| Crystal | Space group | Method | G_VRH [GPa] | Isotropic Young's modulus in the Voigt–Reuss–Hill (VRH) scheme [GPa] | Maximum zone-centre phonon frequency ω_max of the modelled cell [1/cm] | Mixing energy relative to LiN₃ and NaN₃ in the C2/m structure [meV per atom] | Poisson's ratio (Hill) | Speed of sound (longitudinal, polycrystalline) [km/s] |
|---|---|---|---|---|---|---|---|---|
| NaLi₂N₉ | C2/m, monoclinic | PET-OMAD-S (machine-learned potential) | 12.83 | 34.30 | 2222 | 7.143 | 0.337 | 5.266 |